DFT results

* keatite (SiO2) (#96): r2SCAN ΔHf -3.01 eV per atom; vs experiment: SiO2 (low quartz (α-quartz), P3121): formation enthalpy -910.9 kJ/mol (298 K)
* La5CoPb3 (#193): r2SCAN ΔHf -0.60 eV per atom
* Ba4As3 (#220): r2SCAN+rVV10 ΔHf -1.32 eV per atom
* Mn5PdS8 (#12): r2SCAN ΔHf -0.83 eV per atom
* Ta3Se2 (#139): vdW-DF-cx ΔHf -0.52 eV per atom
* Sr5Sb2O2 (#46): r2SCAN+rVV10 ΔHf -2.04 eV per atom
* AgZn2InS4 (#121): r2SCAN ΔHf -0.76 eV per atom
* TaWB (#127): r2SCAN ΔHf -0.48 eV per atom
* In5Se5Br (P21/m), no spin: r2SCAN+rVV10 ΔHf -0.69 eV per atom
* RbRh2As2 (#139): r2SCAN ΔHf -0.71 eV per atom
* Cu2ZnGeTeS3 (#1): HSE06 ΔHf -0.48 eV per atom
* L-Mg2NF: r2SCAN ΔHf -2.02 eV per atom